Calculated properties

| crystal | symmetry | theory | remark | result | experiment |
|---|---|---|---|---|---|
| LaCuAlSi2 | I4mm | PET-OMat-S (machine-learned potential) | - | polycrystalline shear modulus in the Voigt-Reuss-Hill approximation 37.77 GPa; VRH-averaged elastic modulus E 98.96 GPa; c11 115.5 GPa; c12 68.82 GPa; c13 70.42 GPa; c33 134.4 GPa | - |
| Ta2ZrTiN4 | Cmmm | GGA-PBEsol | - | polycrystalline shear modulus in the Voigt-Reuss-Hill approximation 164.1 GPa; VRH-averaged elastic modulus E 420.4 GPa; Poisson's ratio (Hill) 0.281; longitudinal sound speed in the polycrystalline material 6.992 km/s; transverse wave speed c_T in a polycrystalline solid 3.857 km/s; Debye temperature (elastic) 584.7 K | - |
| Cd2Al2Se5 | P-3m1 | SevenNet-l3i5+D3(BJ) (machine-learned potential) | - | polycrystalline shear modulus in the Voigt-Reuss-Hill approximation 17.18 GPa; VRH-averaged elastic modulus E 45.05 GPa; c11 75.66 GPa; c12 38.10 GPa; c13 22.50 GPa; c33 52.02 GPa | - |
| BeZnGe2As4 | I-42m | GGA-PBEsol | - | polycrystalline shear modulus in the Voigt-Reuss-Hill approximation 45.07 GPa; VRH-averaged elastic modulus E 111.9 GPa; c11 116.5 GPa; c12 49.04 GPa; c13 51.17 GPa; c33 112.2 GPa | - |
| Mg2V2IBr7 | Cm | PET-OMat-S+D3(BJ) (machine-learned potential) | not the ground state | polycrystalline shear modulus in the Voigt-Reuss-Hill approximation 11.22 GPa; VRH-averaged elastic modulus E 28.35 GPa; highest phonon frequency at q = 0 for the cell used in the calculation 276.0 cm^-1; ΔH_mix relative to MgVI4 (P2/m) and MgVBr4 (P2/m) 4.745 meV/atom; Poisson's ratio (Hill) 0.263 | - |
| K2PtCl4 (potassium tetrachloroplatinate) | P4/mmm | PET-OMAD-S (machine-learned potential) | - | polycrystalline shear modulus in the Voigt-Reuss-Hill approximation 8.69 GPa; VRH-averaged elastic modulus E 21.51 GPa; c11 29.95 GPa; c12 5.67 GPa; c13 6.68 GPa; c33 24.89 GPa | - |
| NaLiSe | P4/nmm | LDA | - | polycrystalline shear modulus in the Voigt-Reuss-Hill approximation 22.46 GPa; VRH-averaged elastic modulus E 55.68 GPa; c11 73.94 GPa; c12 9.22 GPa; c13 23.06 GPa | - |
| Al4As2PSb | I-4 | GFN1-xTB (tight binding) | - | polycrystalline shear modulus in the Voigt-Reuss-Hill approximation 27.60 GPa; VRH-averaged elastic modulus E 73.19 GPa; c11 94.55 GPa; c12 58.73 GPa; c13 58.11 GPa; c33 91.61 GPa | - |
| ZnCd2SeTe2 | P3m1 | PET-OMAD-S (machine-learned potential) | - | polycrystalline shear modulus in the Voigt-Reuss-Hill approximation 16.62 GPa; VRH-averaged elastic modulus E 44.36 GPa; c11 67.06 GPa; c12 31.65 GPa; c13 30.92 GPa; c33 83.70 GPa | - |
| Sr2HfS4 | I4/mmm | MACE-MPA-0 (machine-learned potential) | - | polycrystalline shear modulus in the Voigt-Reuss-Hill approximation 30.76 GPa; VRH-averaged elastic modulus E 79.74 GPa; c11 127.0 GPa; c12 26.23 GPa; c13 38.05 GPa; c33 128.7 GPa | - |
| InAl5P3N3 | P3m1 | GGA-PBEsol | - | polycrystalline shear modulus in the Voigt-Reuss-Hill approximation 48.69 GPa; VRH-averaged elastic modulus E 127.4 GPa; c11 176.4 GPa; c12 72.80 GPa; c13 65.44 GPa; c33 246.8 GPa | - |
| fluorite cadmium fluoride | Fm-3m | PET-OMAD-S (machine-learned potential) | - | polycrystalline shear modulus in the Voigt-Reuss-Hill approximation 28.43 GPa; VRH-averaged elastic modulus E 78.27 GPa; c11 175.2 GPa; c12 71.22 GPa; c44 18.52 GPa; highest phonon frequency at q = 0 for the cell used in the calculation 389.3 cm^-1 | shear modulus = 33 GPa, C11 = 184 GPa (fluorite, single crystal, 295 K), C12 = 66.2 GPa (fluorite, single crystal, 295 K), C44 = 22 GPa (fluorite, single crystal, 295 K) |
| BaSrGe | F-43m | PET-MAD-S 1.6+D3(BJ) (machine-learned potential) | - | polycrystalline shear modulus in the Voigt-Reuss-Hill approximation 15.22 GPa; VRH-averaged elastic modulus E 38.81 GPa; c11 61.67 GPa; c12 12.28 GPa; c44 10.89 GPa; Poisson's ratio (Hill) 0.275 | - |
| ZnCd4S2Te3 | R3m | GGA-PBEsol | - | polycrystalline shear modulus in the Voigt-Reuss-Hill approximation 16.31 GPa; VRH-averaged elastic modulus E 44.02 GPa; c11 74.23 GPa; c12 36.29 GPa; c13 33.34 GPa; c33 84.42 GPa | - |
| TiTaCuC | R3m | PET-MAD-S 1.6 (machine-learned potential) | - | polycrystalline shear modulus in the Voigt-Reuss-Hill approximation 60.85 GPa; VRH-averaged elastic modulus E 162.0 GPa; c11 273.6 GPa; c12 106.7 GPa; c13 115.3 GPa; c33 223.1 GPa | - |
| ScSi | Pnma | PET-OMAD-S (machine-learned potential) | - | polycrystalline shear modulus in the Voigt-Reuss-Hill approximation 75.77 GPa; VRH-averaged elastic modulus E 182.3 GPa; Poisson's ratio (Hill) 0.203; longitudinal sound speed in the polycrystalline material 7.681 km/s; transverse wave speed c_T in a polycrystalline solid 4.688 km/s; Debye temperature (elastic) 592.7 K | - |